Calculated properties

Y2CI2, sheet; PBEsol; electron affinity: 4.67 eV
Sr2V2O7 (space group P-1); HSE06; lattice constant a: 6.847 Å; lattice constant b: 7.161 Å; lattice constant c: 7.263 Å
TaAlN2 (space group P3m1), (11-20) surface, 6.2 Å film; PBEsol; ionization energy: 3.80 eV
UHg₂ (space group P6/mmm), (101̄0)-oriented surface, film 13.2 angstroms in thickness; PBEsol+SOC; density of states within about 0.2 eV of the Fermi level: 1.870 states/eV per atom; largest spin moment on one atom: 2.815 μB; largest orbital moment on one atom, in size: 2.089 μB